| Crystal | Functional | Remark | Standard deviation over sites of the lowest single-hop migration barrier for H moving between metal atoms, charge state 0 [eV] |
|---|---|---|---|
| O vacancy that has trapped two H in amorphous In–Zn oxide of composition In:Zn = 1:1 | DFT-r2SCAN | a learned potential made the glass; not checked against measurements | 0.24 |